Relaxed structures from a DFT study of these cases:
- a layer of atomic N on the stepped Ru(10-15) surface; 4.9 N atoms/nm²
- subsurface interstitial N under the stepped Ru(10-15) surface
- inward diffusion of N at the stepped Ru(10-15) surface
- outward diffusion of N at the stepped Ru(10-15) surface
- the transition state for diffusion of N into the stepped Ru(10-15) surface

They can include metastable forms, forms that only their symmetry keeps from distorting, and reference structures, such as a clean host or a free molecule. Many lattices were held, and may come from another functional. Learned potentials proposed many of the starting structures, and made any amorphous part.

A slab (5 N and 78 Ru atoms), relaxed in rev-vdW-DF2 with the first 21 atoms held:
83
Lattice="12.5576 0 0 -0.8766 8.0795 0 0 0 23.3" pbc="T T F"
Ru 1.042 0.113 5.5
Ru 0.75 2.806 5.5
Ru 0.458 5.499 5.5
Ru 6.737 2.093 5.634
Ru 6.444 4.787 5.634
Ru 6.152 7.48 5.634
Ru 11.262 1.222 6.303
Ru 10.97 3.915 6.303
Ru 10.678 6.608 6.303
Ru 4.691 0.509 6.437
Ru 4.399 3.202 6.437
Ru 4.107 5.895 6.437
Ru 8.925 2.331 7.106
Ru 8.632 5.024 7.106
Ru 8.34 7.717 7.106
Ru 2.354 1.618 7.24
Ru 2.061 4.311 7.24
Ru 1.769 7.004 7.24
Ru 6.879 0.746 7.909
Ru 6.587 3.439 7.909
Ru 6.295 6.133 7.909
Ru 0.29 0.028 7.949
Ru -0.003 2.719 7.943
Ru -0.295 5.424 7.942
Ru 4.54 1.851 8.664
Ru 4.247 4.548 8.662
Ru 3.946 7.242 8.651
Ru 10.521 1.144 8.79
Ru 10.226 3.836 8.8
Ru 9.937 6.529 8.791
Ru 2.484 0.269 9.503
Ru 2.19 2.961 9.484
Ru 1.904 5.656 9.498
Ru 8.196 2.249 9.63
Ru 7.904 4.947 9.631
Ru 7.603 7.639 9.6
Ru 0.141 1.372 10.237
Ru -0.155 4.072 10.206
Ru -0.447 6.767 10.239
Ru 6.138 0.663 10.43
Ru 5.832 3.357 10.418
Ru 5.552 6.055 10.427
Ru 10.376 2.488 11.103
Ru 10.082 5.181 11.104
Ru 9.794 7.876 11.103
Ru 3.789 1.768 11.2
Ru 3.505 4.468 11.199
Ru 3.21 7.16 11.215
Ru 8.332 0.895 11.907
Ru 8.029 3.596 11.902
Ru 7.748 6.301 11.907
Ru 1.468 2.879 12.025
Ru 1.172 5.583 12.03
Ru 1.744 0.184 12.057
Ru 6.015 2.006 12.713
Ru 5.728 4.717 12.71
Ru 5.429 7.4 12.671
Ru 11.996 1.292 12.815
Ru 11.741 3.998 12.776
Ru 11.403 6.698 12.815
Ru 3.914 0.427 13.524
Ru 3.621 3.11 13.479
Ru 3.327 5.804 13.514
Ru 9.119 7.803 13.597
Ru 9.592 2.419 13.695
Ru 9.303 5.082 13.695
Ru 1.361 4.23 14.188
Ru 1.689 1.581 14.263
Ru 1.122 6.895 14.281
Ru 7.615 0.881 14.419
Ru 7.286 3.514 14.358
Ru 7.045 6.159 14.419
Ru 11.787 2.708 15.015
Ru 11.509 5.264 15.016
Ru 4.614 7.309 15.149
Ru 11.286 8.035 15.081
Ru 5.241 1.911 15.191
N 10.124 3.819 15.211
Ru 4.945 4.643 15.186
N 6.444 7.512 15.651
N 0.504 1.531 15.778
N -0.063 6.685 15.785
N 4.772 3.247 16.336

A slab (5 N and 78 Ru atoms), relaxed in rev-vdW-DF2 with the first 21 atoms held:
83
Lattice="12.5576 0 0 -0.8766 8.0795 0 0 0 23.3" pbc="T T F"
Ru 1.042 0.113 5.5
Ru 0.75 2.806 5.5
Ru 0.458 5.499 5.5
Ru 6.737 2.093 5.634
Ru 6.444 4.787 5.634
Ru 6.152 7.48 5.634
Ru 11.262 1.222 6.303
Ru 10.97 3.915 6.303
Ru 10.678 6.608 6.303
Ru 4.691 0.509 6.437
Ru 4.399 3.202 6.437
Ru 4.107 5.895 6.437
Ru 8.925 2.331 7.106
Ru 8.632 5.024 7.106
Ru 8.34 7.717 7.106
Ru 2.354 1.618 7.24
Ru 2.061 4.311 7.24
Ru 1.769 7.004 7.24
Ru 6.879 0.746 7.909
Ru 6.587 3.439 7.909
Ru 6.295 6.133 7.909
Ru 0.289 0.033 7.943
Ru 0 2.724 7.95
Ru -0.293 5.414 7.943
Ru 4.53 1.857 8.661
Ru 4.243 4.547 8.665
Ru 3.951 7.239 8.664
Ru 10.522 1.145 8.786
Ru 10.229 3.834 8.787
Ru 9.937 6.529 8.798
Ru 2.488 0.269 9.495
Ru 2.194 2.962 9.499
Ru 1.907 5.655 9.501
Ru 8.193 2.252 9.617
Ru 7.901 4.942 9.62
Ru 7.609 7.641 9.62
Ru 0.143 1.381 10.238
Ru -0.153 4.066 10.237
Ru -0.448 6.763 10.209
Ru 6.12 0.675 10.415
Ru 5.832 3.346 10.418
Ru 5.55 6.051 10.426
Ru 10.376 2.488 11.098
Ru 10.081 5.175 11.094
Ru 9.788 7.883 11.095
Ru 3.789 1.776 11.235
Ru 3.504 4.463 11.234
Ru 3.221 7.159 11.232
Ru 8.326 0.914 11.896
Ru 8.036 3.586 11.898
Ru 7.741 6.29 11.876
Ru 1.748 0.194 12.037
Ru 1.157 5.565 12.031
Ru 1.448 2.883 12.06
Ru 5.735 4.717 12.684
Ru 5.448 7.397 12.684
Ru 11.985 1.306 12.81
Ru 5.99 2.011 12.756
Ru 11.688 3.991 12.81
Ru 11.432 6.693 12.783
Ru 3.917 0.43 13.495
Ru 3.624 3.109 13.52
Ru 3.311 5.807 13.52
Ru 9.628 2.405 13.648
Ru 9.335 5.106 13.646
Ru 9.047 7.788 13.649
Ru 1.046 6.924 14.199
Ru 1.683 1.508 14.268
Ru 1.374 4.271 14.273
Ru 7.619 0.85 14.356
Ru 7.328 3.499 14.358
Ru 7.021 6.214 14.369
Ru 11.469 5.409 15.027
Ru 11.201 7.956 15.028
Ru 11.829 2.646 15.071
Ru 5.03 4.721 15.148
N 9.731 6.508 15.146
Ru 4.752 7.242 15.147
Ru 5.311 1.938 15.35
N 0.502 1.308 15.776
N 0.178 4.218 15.776
N 5.282 0.404 16.381
N 4.983 3.431 16.384

A slab (5 N and 78 Ru atoms), relaxed in rev-vdW-DF2 with the first 21 atoms held:
83
Lattice="12.5576 0 0 -0.8766 8.0795 0 0 0 23.3" pbc="T T F"
Ru 1.042 0.113 5.5
Ru 0.75 2.806 5.5
Ru 0.458 5.499 5.5
Ru 6.737 2.093 5.634
Ru 6.444 4.787 5.634
Ru 6.152 7.48 5.634
Ru 11.262 1.222 6.303
Ru 10.97 3.915 6.303
Ru 10.678 6.608 6.303
Ru 4.691 0.509 6.437
Ru 4.399 3.202 6.437
Ru 4.107 5.895 6.437
Ru 8.925 2.331 7.106
Ru 8.632 5.024 7.106
Ru 8.34 7.717 7.106
Ru 2.354 1.618 7.24
Ru 2.061 4.311 7.24
Ru 1.769 7.004 7.24
Ru 6.879 0.746 7.909
Ru 6.587 3.439 7.909
Ru 6.295 6.133 7.909
Ru 0.287 0.029 7.941
Ru -0.004 2.726 7.94
Ru -0.296 5.415 7.941
Ru 4.539 1.854 8.662
Ru 4.239 4.546 8.651
Ru 3.955 7.239 8.662
Ru 10.519 1.143 8.793
Ru 10.23 3.835 8.793
Ru 9.937 6.531 8.794
Ru 2.483 0.269 9.491
Ru 2.197 2.963 9.505
Ru 1.902 5.654 9.507
Ru 8.196 2.255 9.62
Ru 7.897 4.945 9.594
Ru 7.613 7.636 9.62
Ru 0.142 1.379 10.212
Ru -0.152 4.07 10.213
Ru -0.443 6.761 10.213
Ru 6.128 0.664 10.421
Ru 5.849 3.361 10.434
Ru 5.557 6.05 10.435
Ru 10.385 2.487 11.109
Ru 10.096 5.183 11.103
Ru 9.801 7.881 11.11
Ru 3.791 1.774 11.204
Ru 3.504 4.467 11.219
Ru 3.207 7.157 11.204
Ru 8.337 0.906 11.897
Ru 8.045 3.601 11.897
Ru 7.753 6.29 11.897
Ru 1.749 0.193 12.035
Ru 1.456 2.881 12.044
Ru 1.159 5.569 12.044
Ru 6.025 2.023 12.71
Ru 5.724 4.708 12.673
Ru 5.442 7.394 12.709
Ru 12.002 1.304 12.816
Ru 11.694 4.001 12.824
Ru 11.409 6.683 12.822
Ru 3.931 0.424 13.487
Ru 3.639 3.112 13.524
Ru 3.343 5.817 13.523
Ru 9.372 5.107 13.586
Ru 9.583 2.407 13.661
Ru 9.001 7.788 13.663
Ru 1.71 1.542 14.256
Ru 1.427 4.238 14.274
Ru 1.122 6.94 14.255
Ru 7.63 0.827 14.355
Ru 7.362 3.461 14.414
Ru 7.056 6.281 14.416
Ru 11.805 2.639 15.033
Ru 11.533 5.343 15.045
Ru 11.221 8.033 15.029
Ru 5.261 1.95 15.188
Ru 4.921 4.622 15.168
Ru 4.682 7.301 15.187
N 6.747 4.821 15.64
N 0.545 1.423 15.765
N 0.255 4.108 15.772
N -0.03 6.818 15.77
N 5.107 0.552 16.34

A slab (5 N and 78 Ru atoms), relaxed in rev-vdW-DF2 with the first 21 atoms held:
83
Lattice="12.5576 0 0 -0.8766 8.0795 0 0 0 23.3" pbc="T T F"
Ru 1.042 0.113 5.5
Ru 0.75 2.806 5.5
Ru 0.458 5.499 5.5
Ru 6.737 2.093 5.634
Ru 6.444 4.787 5.634
Ru 6.152 7.48 5.634
Ru 11.262 1.222 6.303
Ru 10.97 3.915 6.303
Ru 10.678 6.608 6.303
Ru 4.691 0.509 6.437
Ru 4.399 3.202 6.437
Ru 4.107 5.895 6.437
Ru 8.925 2.331 7.106
Ru 8.632 5.024 7.106
Ru 8.34 7.717 7.106
Ru 2.354 1.618 7.24
Ru 2.061 4.311 7.24
Ru 1.769 7.004 7.24
Ru 6.879 0.746 7.909
Ru 6.587 3.439 7.909
Ru 6.295 6.133 7.909
Ru -0.002 2.72 7.942
Ru -0.294 5.42 7.942
Ru 0.291 0.029 7.95
Ru 4.531 1.852 8.666
Ru 4.243 4.548 8.663
Ru 3.95 7.241 8.66
Ru 10.523 1.144 8.788
Ru 10.229 3.834 8.799
Ru 9.937 6.529 8.788
Ru 2.485 0.269 9.498
Ru 2.197 2.962 9.494
Ru 1.907 5.656 9.5
Ru 8.198 2.251 9.623
Ru 7.901 4.944 9.62
Ru 7.607 7.64 9.613
Ru 0.145 1.374 10.237
Ru -0.154 4.07 10.207
Ru -0.447 6.767 10.235
Ru 6.125 0.674 10.417
Ru 5.833 3.345 10.419
Ru 5.551 6.051 10.421
Ru 10.378 2.485 11.099
Ru 10.079 5.181 11.097
Ru 9.789 7.88 11.099
Ru 3.795 1.768 11.236
Ru 3.513 4.47 11.23
Ru 3.208 7.16 11.231
Ru 8.329 0.9 11.9
Ru 8.028 3.591 11.896
Ru 7.756 6.298 11.88
Ru 1.459 2.876 12.033
Ru 1.157 5.583 12.029
Ru 1.739 0.187 12.063
Ru 5.739 4.714 12.68
Ru 5.441 7.395 12.675
Ru 11.989 1.296 12.811
Ru 5.993 2.011 12.757
Ru 11.722 3.999 12.782
Ru 11.399 6.694 12.807
Ru 3.919 0.427 13.515
Ru 3.626 3.11 13.497
Ru 3.314 5.807 13.518
Ru 9.051 7.796 13.638
Ru 9.616 2.418 13.674
Ru 9.328 5.083 13.663
Ru 1.342 4.232 14.195
Ru 1.681 1.579 14.266
Ru 1.097 6.895 14.273
Ru 7.619 0.814 14.356
Ru 7.309 3.507 14.362
Ru 7.028 6.228 14.352
Ru 11.778 2.711 15.022
Ru 11.495 5.267 15.022
Ru 5.03 4.722 15.146
Ru 4.758 7.24 15.147
Ru 11.25 8.038 15.071
N 10.07 3.819 15.176
Ru 5.308 1.935 15.355
N 0.489 1.526 15.776
N -0.082 6.698 15.779
N 5.315 0.41 16.388
N 4.917 3.428 16.37

A slab (5 N and 78 Ru atoms), relaxed in rev-vdW-DF2 with the first 21 atoms held:
83
Lattice="12.5576 0 0 -0.8766 8.0795 0 0 0 23.3" pbc="T T F"
Ru 1.042 0.113 5.5
Ru 0.75 2.806 5.5
Ru 0.458 5.499 5.5
Ru 6.737 2.093 5.634
Ru 6.444 4.787 5.634
Ru 6.152 7.48 5.634
Ru 11.262 1.222 6.303
Ru 10.97 3.915 6.303
Ru 10.678 6.608 6.303
Ru 4.691 0.509 6.437
Ru 4.399 3.202 6.437
Ru 4.107 5.895 6.437
Ru 8.925 2.331 7.106
Ru 8.632 5.024 7.106
Ru 8.34 7.717 7.106
Ru 2.354 1.618 7.24
Ru 2.061 4.311 7.24
Ru 1.769 7.004 7.24
Ru 6.879 0.746 7.909
Ru 6.587 3.439 7.909
Ru 6.295 6.133 7.909
Ru 0 2.721 7.947
Ru -0.29 5.422 7.945
Ru 0.294 0.03 7.951
Ru 4.534 1.85 8.665
Ru 4.242 4.549 8.665
Ru 3.947 7.242 8.657
Ru 10.527 1.145 8.791
Ru 10.233 3.836 8.8
Ru 9.94 6.529 8.789
Ru 2.488 0.269 9.509
Ru 2.192 2.962 9.486
Ru 1.906 5.657 9.508
Ru 8.195 2.253 9.617
Ru 7.901 4.945 9.617
Ru 7.606 7.639 9.608
Ru 0.149 1.375 10.239
Ru -0.146 4.071 10.212
Ru -0.444 6.766 10.248
Ru 6.134 0.666 10.425
Ru 5.835 3.356 10.417
Ru 5.55 6.052 10.425
Ru 10.374 2.486 11.092
Ru 10.078 5.181 11.087
Ru 9.784 7.877 11.087
Ru 3.793 1.776 11.219
Ru 3.508 4.46 11.217
Ru 3.213 7.162 11.231
Ru 8.335 0.897 11.88
Ru 8.038 3.598 11.885
Ru 7.752 6.301 11.882
Ru 1.468 2.875 12.031
Ru 1.733 0.18 12.067
Ru 1.157 5.591 12.05
Ru 5.995 1.994 12.718
Ru 5.706 4.722 12.715
Ru 5.458 7.405 12.69
Ru 11.983 1.293 12.801
Ru 11.721 4.001 12.779
Ru 11.374 6.693 12.792
Ru 3.63 3.116 13.483
Ru 3.354 5.798 13.544
Ru 3.939 0.442 13.563
Ru 9.061 7.802 13.634
Ru 9.616 2.423 13.653
Ru 9.337 5.087 13.652
Ru 1.333 4.198 14.207
Ru 1.662 1.601 14.28
Ru 7.296 3.516 14.332
Ru 7.594 0.805 14.361
Ru 7.008 6.231 14.362
Ru 1.087 6.882 14.397
Ru 11.764 2.71 15.014
Ru 11.485 5.264 15.028
N 2.9 7.124 15.081
Ru 11.252 8.043 15.075
Ru 5.398 1.907 15.233
N 10.065 3.811 15.164
Ru 5.097 4.681 15.23
Ru 4.824 7.332 15.189
N 0.483 1.543 15.787
N -0.184 6.687 15.863
N 5.117 3.284 16.391

A slab (5 N and 78 Ru atoms), relaxed in rev-vdW-DF2 with the first 21 atoms held:
83
Lattice="12.5576 0 0 -0.8766 8.0795 0 0 0 23.3" pbc="T T F"
Ru 1.042 0.113 5.5
Ru 0.75 2.806 5.5
Ru 0.458 5.499 5.5
Ru 6.737 2.093 5.634
Ru 6.444 4.787 5.634
Ru 6.152 7.48 5.634
Ru 11.262 1.222 6.303
Ru 10.97 3.915 6.303
Ru 10.678 6.608 6.303
Ru 4.691 0.509 6.437
Ru 4.399 3.202 6.437
Ru 4.107 5.895 6.437
Ru 8.925 2.331 7.106
Ru 8.632 5.024 7.106
Ru 8.34 7.717 7.106
Ru 2.354 1.618 7.24
Ru 2.061 4.311 7.24
Ru 1.769 7.004 7.24
Ru 6.879 0.746 7.909
Ru 6.587 3.439 7.909
Ru 6.295 6.133 7.909
Ru 0.29 0.029 7.949
Ru -0.002 2.719 7.944
Ru -0.297 5.421 7.941
Ru 4.534 1.849 8.657
Ru 4.242 4.549 8.655
Ru 3.95 7.242 8.66
Ru 10.525 1.144 8.792
Ru 10.225 3.835 8.804
Ru 9.939 6.528 8.792
Ru 2.482 0.267 9.497
Ru 2.191 2.962 9.483
Ru 1.9 5.658 9.492
Ru 8.189 2.254 9.619
Ru 7.896 4.941 9.621
Ru 7.611 7.64 9.619
Ru 0.145 1.376 10.235
Ru -0.149 4.073 10.206
Ru -0.445 6.763 10.237
Ru 6.13 0.668 10.429
Ru 5.827 3.356 10.413
Ru 5.544 6.047 10.426
Ru 10.366 2.48 11.105
Ru 10.071 5.187 11.106
Ru 9.807 7.878 11.088
Ru 3.785 1.768 11.202
Ru 3.5 4.469 11.2
Ru 3.205 7.162 11.206
Ru 8.332 0.92 11.894
Ru 8.038 3.595 11.91
Ru 7.754 6.273 11.892
Ru 1.747 0.183 12.05
Ru 1.462 2.88 12.019
Ru 1.171 5.584 12.021
Ru 5.975 2.021 12.709
Ru 5.693 4.69 12.701
Ru 5.371 7.393 12.702
Ru 12.002 1.295 12.819
Ru 11.726 3.998 12.785
Ru 11.413 6.698 12.821
Ru 3.918 0.41 13.52
Ru 3.601 3.111 13.45
Ru 3.328 5.823 13.505
N 7.339 7.606 13.557
Ru 9.624 2.455 13.689
Ru 9.34 5.051 13.686
Ru 9.247 7.817 13.668
Ru 1.358 4.229 14.183
Ru 1.696 1.592 14.263
Ru 7.274 3.511 14.344
Ru 1.113 6.882 14.279
Ru 7.434 0.983 14.565
Ru 6.889 6.013 14.56
Ru 11.803 2.72 15.029
Ru 11.515 5.26 15.029
Ru 11.35 8.047 15.123
Ru 5.197 1.888 15.207
N 10.123 3.817 15.225
Ru 4.899 4.649 15.204
Ru 4.615 7.308 15.166
N 0.53 1.564 15.799
N -0.039 6.663 15.808
N 4.728 3.24 16.35

A slab (5 N and 78 Ru atoms), relaxed in rev-vdW-DF2 with the first 21 atoms held:
83
Lattice="12.5576 0 0 -0.8766 8.0795 0 0 0 23.3" pbc="T T F"
Ru 1.042 0.113 5.5
Ru 0.75 2.806 5.5
Ru 0.458 5.499 5.5
Ru 6.737 2.093 5.634
Ru 6.444 4.787 5.634
Ru 6.152 7.48 5.634
Ru 11.262 1.222 6.303
Ru 10.97 3.915 6.303
Ru 10.678 6.608 6.303
Ru 4.691 0.509 6.437
Ru 4.399 3.202 6.437
Ru 4.107 5.895 6.437
Ru 8.925 2.331 7.106
Ru 8.632 5.024 7.106
Ru 8.34 7.717 7.106
Ru 2.354 1.618 7.24
Ru 2.061 4.311 7.24
Ru 1.769 7.004 7.24
Ru 6.879 0.746 7.909
Ru 6.587 3.439 7.909
Ru 6.295 6.133 7.909
Ru -0.002 2.723 7.949
Ru -0.297 5.419 7.943
Ru 0.29 0.027 7.953
Ru 4.526 1.849 8.667
Ru 4.239 4.544 8.665
Ru 3.946 7.246 8.662
Ru 10.529 1.143 8.786
Ru 10.235 3.837 8.799
Ru 9.942 6.53 8.789
Ru 2.47 0.274 9.493
Ru 2.181 2.95 9.485
Ru 1.893 5.655 9.506
Ru 8.2 2.254 9.614
Ru 7.903 4.945 9.621
Ru 7.608 7.639 9.613
Ru 0.145 1.372 10.244
Ru -0.148 4.072 10.22
Ru -0.445 6.767 10.245
Ru 6.144 0.69 10.412
Ru 5.846 3.338 10.401
Ru 5.584 6.053 10.39
Ru 10.383 2.486 11.09
Ru 10.081 5.187 11.092
Ru 9.79 7.874 11.097
Ru 3.498 4.432 11.224
Ru 3.192 7.191 11.228
Ru 3.784 1.761 11.26
Ru 8.344 0.897 11.88
Ru 8.028 3.595 11.889
Ru 7.775 6.308 11.886
Ru 1.742 0.179 12.071
Ru 1.464 2.882 12.051
Ru 1.156 5.584 12.075
N 4.253 5.906 12.405
Ru 6.021 2.017 12.724
Ru 5.772 4.625 12.722
Ru 5.457 7.496 12.701
Ru 11.977 1.299 12.816
Ru 11.708 3.995 12.794
Ru 11.384 6.694 12.831
Ru 3.605 3.076 13.542
Ru 3.9 0.432 13.618
Ru 9.628 2.419 13.643
Ru 9.047 7.799 13.648
Ru 9.324 5.087 13.651
Ru 3.203 5.776 13.975
Ru 1.286 4.191 14.247
Ru 1.639 1.569 14.296
Ru 1.015 6.912 14.333
Ru 7.601 0.793 14.372
Ru 7.338 3.518 14.364
Ru 6.998 6.239 14.384
Ru 11.742 2.715 15.047
Ru 11.445 5.26 15.05
Ru 11.197 8.043 15.093
Ru 5.377 1.885 15.232
N 10.014 3.796 15.168
Ru 4.799 7.355 15.208
Ru 5.112 4.711 15.292
N 0.445 1.524 15.805
N -0.172 6.697 15.834
N 5.111 3.252 16.394

A slab (5 N and 78 Ru atoms), relaxed in rev-vdW-DF2 with the first 21 atoms held:
83
Lattice="12.5576 0 0 -0.8766 8.0795 0 0 0 23.3" pbc="T T F"
Ru 1.042 0.113 5.5
Ru 0.75 2.806 5.5
Ru 0.458 5.499 5.5
Ru 6.737 2.093 5.634
Ru 6.444 4.787 5.634
Ru 6.152 7.48 5.634
Ru 11.262 1.222 6.303
Ru 10.97 3.915 6.303
Ru 10.678 6.608 6.303
Ru 4.691 0.509 6.437
Ru 4.399 3.202 6.437
Ru 4.107 5.895 6.437
Ru 8.925 2.331 7.106
Ru 8.632 5.024 7.106
Ru 8.34 7.717 7.106
Ru 2.354 1.618 7.24
Ru 2.061 4.311 7.24
Ru 1.769 7.004 7.24
Ru 6.879 0.746 7.909
Ru 6.587 3.439 7.909
Ru 6.295 6.133 7.909
Ru -0.003 2.721 7.948
Ru -0.297 5.418 7.949
Ru 0.287 0.033 7.955
Ru 4.531 1.849 8.66
Ru 4.239 4.549 8.658
Ru 3.944 7.242 8.66
Ru 10.527 1.144 8.79
Ru 10.229 3.836 8.798
Ru 9.941 6.53 8.789
Ru 2.47 0.259 9.486
Ru 2.189 2.961 9.499
Ru 1.886 5.664 9.482
Ru 8.188 2.256 9.629
Ru 7.894 4.939 9.628
Ru 7.614 7.64 9.609
Ru 0.14 1.373 10.242
Ru -0.155 4.071 10.217
Ru -0.447 6.767 10.239
Ru 6.152 0.642 10.414
Ru 5.888 3.363 10.396
Ru 5.561 6.078 10.415
Ru 10.377 2.482 11.097
Ru 10.08 5.186 11.097
Ru 9.802 7.879 11.096
Ru 3.762 1.686 11.228
Ru 3.46 4.545 11.223
Ru 3.19 7.16 11.251
Ru 8.338 0.897 11.894
Ru 8.075 3.6 11.913
Ru 7.755 6.299 11.894
Ru 1.175 5.58 12.034
Ru 1.747 0.189 12.059
Ru 1.442 2.872 12.054
N 4.648 3.228 12.185
Ru 6.071 1.91 12.732
Ru 5.758 4.819 12.733
Ru 5.459 7.405 12.711
Ru 11.985 1.289 12.827
Ru 11.714 4 12.792
Ru 11.388 6.692 12.821
Ru 3.923 0.391 13.622
Ru 3.329 5.851 13.608
Ru 9.074 7.796 13.628
Ru 9.612 2.419 13.692
Ru 9.325 5.086 13.688
Ru 3.547 3.118 13.778
Ru 1.33 4.243 14.214
Ru 1.658 1.56 14.295
Ru 1.067 6.894 14.294
Ru 7.605 0.807 14.403
Ru 7.325 3.518 14.373
Ru 7.016 6.229 14.402
Ru 11.768 2.704 15.037
Ru 11.492 5.258 15.042
Ru 11.232 8.025 15.091
N 10.084 3.815 15.208
Ru 4.775 7.33 15.155
Ru 5.387 1.872 15.267
Ru 5.079 4.712 15.269
N 0.458 1.51 15.802
N -0.097 6.693 15.807
N 5.129 3.282 16.401

A slab (5 N and 78 Ru atoms), relaxed in rev-vdW-DF2 with the first 21 atoms held:
83
Lattice="12.5576 0 0 -0.8766 8.0795 0 0 0 23.3" pbc="T T F"
Ru 1.042 0.113 5.5
Ru 0.75 2.806 5.5
Ru 0.458 5.499 5.5
Ru 6.737 2.093 5.634
Ru 6.444 4.787 5.634
Ru 6.152 7.48 5.634
Ru 11.262 1.222 6.303
Ru 10.97 3.915 6.303
Ru 10.678 6.608 6.303
Ru 4.691 0.509 6.437
Ru 4.399 3.202 6.437
Ru 4.107 5.895 6.437
Ru 8.925 2.331 7.106
Ru 8.632 5.024 7.106
Ru 8.34 7.717 7.106
Ru 2.354 1.618 7.24
Ru 2.061 4.311 7.24
Ru 1.769 7.004 7.24
Ru 6.879 0.746 7.909
Ru 6.587 3.439 7.909
Ru 6.295 6.133 7.909
Ru 0.01 2.715 7.945
Ru -0.285 5.429 7.942
Ru 0.288 0.031 7.968
Ru 10.142 3.826 8.604
Ru 4.547 1.849 8.669
Ru 4.251 4.547 8.67
Ru 3.959 7.247 8.665
Ru 10.519 1.125 8.818
Ru 9.931 6.543 8.817
Ru 2.484 0.269 9.515
Ru 2.214 2.948 9.502
Ru 1.918 5.674 9.504
Ru 8.192 2.247 9.642
Ru 7.896 4.95 9.644
Ru 7.618 7.64 9.632
Ru 0.156 1.365 10.272
Ru 0.042 4.092 10.312
Ru -0.438 6.779 10.269
Ru 6.142 0.665 10.444
Ru 5.841 3.356 10.429
N 10.72 3.888 10.366
Ru 5.552 6.051 10.441
Ru 9.815 7.876 11.145
Ru 3.81 1.762 11.242
Ru 3.52 4.475 11.249
Ru 3.212 7.166 11.232
Ru 10.357 2.332 11.346
Ru 10.03 5.329 11.346
Ru 8.31 0.894 11.935
Ru 7.724 6.298 11.934
Ru 8.024 3.596 11.967
Ru 1.753 0.187 12.103
Ru 1.495 2.859 12.08
Ru 1.196 5.607 12.075
Ru 6.01 2.007 12.728
Ru 5.72 4.714 12.728
Ru 5.409 7.398 12.722
Ru 12.031 1.261 12.917
Ru 11.759 4 12.883
Ru 11.433 6.732 12.92
Ru 3.637 3.112 13.499
Ru 3.347 5.823 13.548
Ru 3.934 0.423 13.567
Ru 9.06 7.798 13.715
Ru 9.583 2.409 13.824
Ru 9.29 5.093 13.824
Ru 1.387 4.235 14.239
Ru 1.716 1.582 14.34
Ru 7.54 0.793 14.413
Ru 7.265 3.51 14.407
Ru 6.954 6.228 14.411
Ru 1.132 6.899 14.352
Ru 11.804 2.707 15.098
Ru 11.52 5.271 15.097
Ru 5.309 1.879 15.224
Ru 5.005 4.69 15.221
Ru 4.71 7.322 15.157
Ru 11.276 8.038 15.176
N 10.124 3.821 15.28
N 0.526 1.529 15.854
N -0.047 6.697 15.861
N 4.973 3.273 16.366

A slab (5 N and 78 Ru atoms), relaxed in rev-vdW-DF2 with the first 21 atoms held:
83
Lattice="12.5576 0 0 -0.8766 8.0795 0 0 0 23.3" pbc="T T F"
Ru 1.042 0.113 5.5
Ru 0.75 2.806 5.5
Ru 0.458 5.499 5.5
Ru 6.737 2.093 5.634
Ru 6.444 4.787 5.634
Ru 6.152 7.48 5.634
Ru 11.262 1.222 6.303
Ru 10.97 3.915 6.303
Ru 10.678 6.608 6.303
Ru 4.691 0.509 6.437
Ru 4.399 3.202 6.437
Ru 4.107 5.895 6.437
Ru 8.925 2.331 7.106
Ru 8.632 5.024 7.106
Ru 8.34 7.717 7.106
Ru 2.354 1.618 7.24
Ru 2.061 4.311 7.24
Ru 1.769 7.004 7.24
Ru 6.879 0.746 7.909
Ru 6.587 3.439 7.909
Ru 6.295 6.133 7.909
Ru 0.279 0.029 7.938
Ru 0.001 2.743 7.939
Ru -0.287 5.4 7.936
Ru 4.537 1.86 8.676
Ru 4.24 4.549 8.68
Ru 3.957 7.234 8.671
Ru 10.487 1.141 8.801
Ru 10.229 3.835 8.808
Ru 9.901 6.522 8.8
Ru 2.589 0.28 9.385
Ru 2.21 2.981 9.521
Ru 1.923 5.644 9.527
Ru 8.189 2.257 9.631
Ru 7.896 4.94 9.631
Ru 7.603 7.637 9.616
Ru 0.011 1.5 10.21
Ru -0.102 4.077 10.246
Ru -0.548 6.617 10.209
Ru 5.825 3.354 10.429
Ru 5.545 6.053 10.447
Ru 6.125 0.666 10.451
N 1.225 0.131 10.675
Ru 10.353 2.475 11.145
Ru 10.056 5.19 11.147
Ru 9.772 7.876 11.139
Ru 3.816 1.764 11.29
Ru 3.514 4.474 11.279
Ru 3.222 7.166 11.282
Ru 8.333 0.895 11.906
Ru 8.007 3.595 11.911
Ru 7.751 6.299 11.905
Ru 1.476 2.887 12.117
Ru 1.183 5.576 12.115
Ru 1.834 0.196 12.433
Ru 6.011 2.009 12.746
Ru 5.717 4.711 12.737
Ru 5.435 7.4 12.724
Ru 11.73 3.996 12.83
Ru 11.981 1.298 12.882
Ru 11.39 6.691 12.881
Ru 3.639 3.126 13.538
Ru 3.349 5.81 13.599
Ru 3.993 0.435 13.653
Ru 9.613 2.423 13.697
Ru 9.325 5.088 13.698
Ru 9.059 7.797 13.666
Ru 1.348 4.232 14.267
Ru 7.57 0.798 14.396
Ru 7.306 3.521 14.372
Ru 6.991 6.224 14.387
Ru 1.691 1.632 14.456
Ru 1.121 6.846 14.466
Ru 11.751 2.71 15.086
Ru 11.471 5.256 15.082
Ru 11.248 8.033 15.149
N 10.049 3.814 15.218
Ru 5.054 4.702 15.241
Ru 4.775 7.324 15.18
Ru 5.375 1.889 15.257
N 0.436 1.529 15.899
N -0.133 6.676 15.904
N 5.02 3.288 16.386
